Calculated properties

Within HISS, CrNb3C4 in Pm-3m is found to have a calculated E_g of 0.00 eV.
Ag2YSr in P4/mmm was studied in HSEsol, where its calculated E_g equals 0.00 eV.